When the etch step (*Si)3SiH + HF(g) + H2O(g) → (*Si)3SiF + H2(g) + H2O(g) (HF replacing H, with H2O as the proton's relay) on Si(111) covered by 1 ML H (one per top Si atom) (surface area of 1.15 nm² per cell) is calculated with r2SCAN+rVV10, the interatomic Si-F distance in the activated complex (bond made by the reaction) is 1.82 Å, the interatomic O-H distance in the activated complex (bond made by the reaction) is 1.02 Å, the H-H distance at the transition state (a bond that the reaction forms) is 1.18 Å, the F-H separation at the saddle point (bond broken in the reaction) is 1.52 Å, the O-H separation at the saddle point (bond broken in the reaction) is 1.10 Å and the Si-H separation at the saddle point (bond broken in the reaction) is 1.62 Å.
We ran r2SCAN+rVV10 on the etch step (*O)3Si(SH) + HF(g) + H2O(g) → (*O)3SiF + H2O(g) + H2S(g) (HF replacing SH, with H2O as the proton's relay) on (101)-oriented α-cristobalite SiO2 with 4.9 single surface silanol groups per square nanometer (simulation cell of 1.63 nm²) and found that its Si-F distance at the transition state (a bond that the reaction forms) is 1.72 Å, its O-H distance at the transition state (a bond that the reaction forms) is 0.98 Å, its S-H distance at the transition state (a bond that the reaction forms) is 1.54 Å, its scissile F–H bond length in the transition structure is 1.83 Å, its scissile O–H bond length in the transition structure is 1.34 Å and its scissile Si–S bond length in the transition structure is 2.28 Å.